HSE06 ΔSCF on r2SCAN+rVV10 geometries gives a surface Zr atom (bonded to 6 O and H, and to C of the adsorbate; 1.3 Å below the adsorbate-free surface's top heavy atom) beside intact adsorbed InMe3 on hydroxylated (-111) surface of monoclinic ZrO2 with 4.5 bridging OH groups per nm² (areal coverage of 0.75 per square nanometer) (remark: its lab check passed, but had no case like this; a bond of the surface opens; less sure for a transition metal in a compound) a ΔBE(Zr 3d5/2) vs. the substrate peak of 0.34 eV.